Al2C (space group P63/mmc); r2SCAN+D3(BJ); unit-cell parameter a 3.108 Å; unit-cell parameter c 9.294 Å; density 2.818 g cm⁻³; average nearest-neighbor distance 2.065 Å
AsTe2 (space group C2/m); r2SCAN; unit-cell parameter a 14.95 Å; b 3.964 Å; unit-cell parameter c 6.390 Å; density 6.198 g cm⁻³; average nearest-neighbor distance 2.683 Å; angle between the a and c axes of the conventional cell 110.8 °